formula  space group  case  method  remark  result
gallium(III) arsenide (GaAs)  -  antimony dopant on an arsenic site (SbAs), charge state 0, 1×10²⁰ defects per cm³  PBEsol (partly with r2SCAN force constants) + T-matrix and Boltzmann transport  the same calculation in r2SCAN missed its lab check  mean inverse phonon lifetime at 0.5 THz from the defect mass difference alone 0.0063 ns⁻¹; mean inverse phonon lifetime at 1 THz from the defect mass difference alone 0.14 ns⁻¹; mean inverse phonon lifetime at 1.5 THz from the defect mass difference alone 1.7 ns⁻¹; mean inverse phonon lifetime at 2 THz from the defect mass difference alone 9.7 ns⁻¹; mean inverse phonon lifetime at 3 THz from the defect mass difference alone 5.5 ns⁻¹; mean inverse phonon lifetime at 4 THz from the defect mass difference alone 3.8 ns⁻¹
(111)-oriented CoSi2 with a bare surface ending in the atomic planes Si, Co, Si  -  F atom (bonded to Si of the surface) of reacted BF3 (split into BF2 (on Co) and F (on Si)), surface concentration Γ = 0.91 nm⁻²  PBEsol ΔSCF on r2SCAN+rVV10 geometries  its lab check passed, but had no case like this; other products may be lower  BE(F 1s) relative to the Fermi edge with single-line experimental calibration 684.59 eV
a-In–Ga–Zn–O with cation ratio In:Ga:Zn = 4:2:3  -  Ga atom (bonded to 5 O; to 4 O without the defect; 3.95 Å from the defect) at an O vacancy holding two H (charge +2; as one H on metal and a hydroxyl; the missing O was bonded to 1 In, 1 Ga and 2 Zn; nearest metals Ga at 1.8 Å, Zn at 2.1 Å, In at 2.5 Å, Zn at 2.9 Å and Zn at 3.5 Å)  LAK on r2SCAN geometries  such values missed their lab check; a learned potential made the glass  ⁷¹Ga quadrupolar coupling constant C_Q -16.5 MHz
*Rh(C2H4) → *Rh + *C2H4 on Rh(111)  -  -  rev-vdW-DF2  -  breaking Rh-C bond distance at the TS 2.78 Å; ν_imag of the transition state (magnitude, slab frozen) 30 1/cm; transition-state net Bader charge of the adsorbate -0.04 e; E_ZPE(TS) − E_ZPE(IS) -0.03 eV
an antiparallel bilayer of SnS2 sliding from AbC AcB to AbC BaC stacking  -  at +4% biaxial strain, sites lettered from the bottom, anions in capitals  rev-vdW-DF2  the same calculation in r2SCAN+rVV10 missed its lab check; sensitive to the choice of valence shells  shear soliton width (Frenkel-Kontorova model) 2.73 nm
reactant complex of the gas-phase ligand exchange Pt(MeCp)(CH3)3 + Al(CH3)3 → Pt(CH3)4 + Al(MeCp)(CH3)2  -  multiplicity: singlet  PW6B95-D3(BJ)//ωB97X-D3(BJ)  not checked against measurements  enthalpy change from the free reactants at 298 K -25.0 kJ mol⁻¹
Si2N2O with an amorphous structure  -  reaction Si-O + NH3 → Si-NH2 + H-O of one molecule with one Si-O bond, single typical site: bond length 1.64 Å, Si under attack with 1 O and 3 N neighbors, departing O with 2 Si neighbors and a bond angle of 114°  PBE0-D3(BJ) on r2SCAN+rVV10 geometries  a learned potential made the glass; the attacked bond doesn't fully break  calculated Eg(Γ) at the transition state 5.01 eV; calculated Γ–Γ gap of the periodic cell in the product configuration 5.02 eV
tantalum metal (Ta)  Im-3m, #229  uniaxial tension along [111] superimposed on a constant hydrostatic pressure of 8 GPa, other stress components relaxed, stress and strain relative to the hydrostatic state  DFT-r2SCAN  -  volumetric strain at a tensile strain of 1% 0.3 %; volumetric strain at a tensile strain of 2.5% 0.9 %; volumetric strain at a tensile strain of 5% 1.7 %; volumetric strain at a tensile strain of 7.5% 2.3 %; volumetric strain at a tensile strain of 8.8% 2.4 %; volumetric strain at a tensile strain of 10% 2.5 %
isolated neutral Al–Rh atom pair  -  lowest of the calculated electronic states  scalar-relativistic r2SCAN  -  E_HOMO at R = 1.1 Å -3.54 eV; E_HOMO at R = 1.2 Å -4.17 eV; E_HOMO at R = 1.3 Å -4.66 eV; E_HOMO at R = 1.4 Å -4.37 eV; E_HOMO at R = 1.5 Å -4.04 eV; E_HOMO at R = 1.6 Å -3.85 eV
clean Cu(111) surface versus an a-SiO2 surface with 4.1 OH groups per nm²  -  initial uptake of pentakis(dimethylamido)tantalum after the inhibitor acetic acid (100 Pa; a full layer wherever it stays), precursor gas at 10 Pa  transition-state theory on rev-vdW-DF2//r2SCAN+rVV10 (no better than guessing on published processes)  this method missed its lab check on sticking probabilities; first steps on ideal surfaces, not a film's selectivity; one patch of a glass that a learned potential made; the limits are for a further step that takes 1 s or no time; the slab has a lower form; this approach missed its lab check on selectivity; uptake on Cu(111) is rough  lower limit of the common logarithm of the Cu(111)-to-SiO2 uptake-rate ratio at 150 °C -12.6; upper bound for the uptake rate on Cu(111) relative to that on SiO2, as log10, at 150 °C -4.6
aqueous oxidation of the Si-Sb bond of SiH2(OH)-SbH2 (a cluster model of antimony-doped silicon) by H2O2  -  1 M etchant, +3 explicit H2O, multi-step oxidation  LC-ωPBE-D3(BJ)/SMD//B3LYP-D4  this method missed its lab check  ΔG‡ at 25 °C (maximum rise in G from the reactants or any prior minimum) 107.4 kJ mol⁻¹; log10 of the Eyring rate constant per bond (s⁻¹) at 25 °C and 1 M etchant -6.0
Cl-covered m-HfO2(-111) (terminal: 2.3 nm⁻², bridging: 6.9 nm⁻²)  -  butanethiol adsorbed, 10 Pa gas pressure, 1.31 nm² cell  transition-state theory on ωB97M-V//r2SCAN+rVV10  not checked against measurements; includes the strain of a crowded layer  log10 of the equilibrium fractional coverage of the molecular (non-dissociated) precursor state at 250 °C, ignoring its reactions -7.8
initially bare Ir(111), after adsorbing 23.6 H per nm²  -  removal of one surface atom as IrH(g), 0.76 nm² cell  rev-vdW-DF2//r2SCAN+rVV10  not checked against measurements; an upper bound  E_rem, lowest value among the sites found, any ligands sourced from the surface 6.50 eV
gaseous BMe(OEt)  -  name: ethoxo(methyl)boron  r2SCAN-D4//ωB97X-D3(BJ)  not checked against measurements  ionisation energy (vertical) 7.38 eV; adiabatic ionisation potential (AIP) 5.70 eV; EA_adiab -0.03 eV; VDE (anion) 0.23 eV
NbIr  Pmma, #51  relaxed using the r2SCAN functional, b the shortest axis and a the longest  DFT-r2SCAN  -  ρλ along the a axis at constant λ 10.9 ×10⁻¹⁶ Ω m²; (ρ₀λ)_b, constant mean free path 6.61 ×10⁻¹⁶ Ω m²; resistivity–mean free path product for transport along c, constant-λ approximation 8.51 ×10⁻¹⁶ Ω m²; ratio λ/⟨σ⟩ of mean free path to direction-averaged conductivity (constant λ) 8.32 ×10⁻¹⁶ Ω m²
added Ge atom in a-SiN:H (H content 20 at.%)  -  charge state +4, EF at midgap, averaged over the lowest-energy site of each cell  PBEsol on r2SCAN geometries  not checked against measurements; the glass is a bond-switching model; the guest binds to a flaw of the glass in some cells  heat of solution relative to bulk Ge 7.81 eV; solution energy relative to a free Ge atom 3.66 eV
freestanding (101)-oriented tetragonal ZrO2 (P42/nmc) thin film with a thickness of 8 cation layers  -  orientation given for a 3.6 × 3.6 × 5.2 Å bulk cell, each surface carrying 4 adsorbed H2O per 45 Å²  r2SCAN+rVV10  not checked against measurements  surface excess stress parallel to the cell edge of length 7.19 Å (positive values indicate tension) -1.22 N/m; surface stress τ transverse to the 7.19 Å unit-cell edge (τ > 0 tensile) 1.20 N/m; absolute value of the shear surface stress τxy with x parallel to the 7.19 Å lattice vector 0.00 N/m
bare Mo(110)  -  MoOCl4 adsorbed on a full inhibitor layer of aniline (bound by aniline → C6H6N* + ½ H2; 2.6 per nm²), 1.54 nm² cell  r2SCAN+rVV10  the adsorbed precursor is ionized, so this holds only at about one per cell  minimum Cl(molecule)–H(inhibitor) distance 2.27 Å; z(Mo, precursor) − z(top heavy atom, undisturbed layer) 3.4 Å; Bader net charge of the adsorbate -0.87 e
gas-phase ion-pair formation e⁻ + SiH2(OiPr) → SiH(OiPr)⁺ + H⁻ + e⁻  -  -  r2SCAN-D4//ωB97X-D3(BJ)  not checked against measurements  thermochemical threshold Eth(0 K) 9.77 eV
HfO2 (Pca2₁) doped with Ti at 6.25% of the cation sublattice  -  film orientation (111), biaxial strain -3%, one Hf30Ti2O64 SQS, switching path: uniform, polar ↔ spacer layer swap  DFT-r2SCAN  the same calculation in r2SCAN+rVV10 missed its lab check; real films switch at far lower fields  intrinsic Ec from the steepest slope of the path (forward) 18.6 MV/cm; intrinsic Ec from the steepest slope of the path (backward) 17.1 MV/cm
Ga substituting for one W atom at a depth of 4.6 Å in W(100)  -  -  BEEF-vdW on rescaled rev-vdW-DF2 geometries  the same calculation in rev-vdW-DF2 missed its lab check on pure metals  energy change on replacing one tungsten atom with gallium drawn from gaseous GaH3 less 3/2 H2, the removed atom going to solid tungsten -0.21 eV
isolated neutral Al–Nb atom pair  -  lowest-energy electronic solution found, interaction potential in units of the bare nucleus–nucleus Coulomb energy  scalar-relativistic r2SCAN  not checked against measurements  interatomic screening function at 0.2 Å separation 0.258; interatomic screening function at 0.25 Å separation 0.198; interatomic screening function at 0.3 Å separation 0.155; interatomic screening function at 0.35 Å separation 0.124; interatomic screening function at 0.4 Å separation 0.102; interatomic screening function at 0.45 Å separation 0.0847
amorphous ZrSiO4  -  reaction Si-O + H2O → Si-OH + H-O of one molecule with one Si-O bond, at one 1.67 Å bond picked for a low transition state, with the attacked Si bonded to 4 O, and the leaving O to 1 Si and 2 Zr at angles of 98° and 105° to the bond  r2SCAN+rVV10  a learned potential made the glass; other bonds change too  ΔE_ZPE (free gas + empty glass → pre-reactive complex) 0.13 eV
bare Cu(111) slab  -  tricarbonyl(trimethylenemethane)ruthenium adsorbed on a full inhibitor layer of benzotriazole (bound by benzotriazole → C6H4N3* + ½ H2; 4.7 per nm²), 1.48 nm² surface unit cell  r2SCAN+rVV10  -  minimum C(molecule)–H(inhibitor) distance 2.68 Å; z(Ru, precursor) − z(top heavy atom, undisturbed layer) 3.4 Å; Bader net charge of the adsorbate -0.01 e